| Compound | Theory | Remark | Result |
|---|---|---|---|
| Bi (0001)/tungsten carbide-structured TaN (10−10) stack | r2SCAN+rVV10 | - | work of separation 0.56 J/m2; work of adhesion (capped at twice the metal surface energy) 0.56 J/m2; contact angle (CA) 38 deg; film–substrate separation 2.88 Å |
| Si (100)/Sc5Si3 interface, with segregated Ga | r2SCAN with HSE06 band edges | this method failed its lab check | n-type Schottky barrier 0.24 eV; p-type Schottky barrier 0.88 eV |
| AlBa deposited on Al2O3 | r2SCAN with HSE06 band edges | a learned potential made the glass; doubtful | p-type Schottky barrier 5.099 eV |
| ScGa3 on InGaAs2(001) | r²SCAN | - | interfacial energy per unit area (γ_int) 0.19 J/m2 |